Calculated properties

Crystal	Space group	Case	Method	Remark	Result
Cu<sub>2</sub>PdTi	#59	-	DFT (PBEsol)	without LO-TO splitting	ω<sub>max</sub>(Γ) 261 1/cm
InKSe	#63	constrained to the KAuSe lattice	HSE12s	-	lowest zone-center optical phonon frequency (negative if imaginary) -82.21 1/cm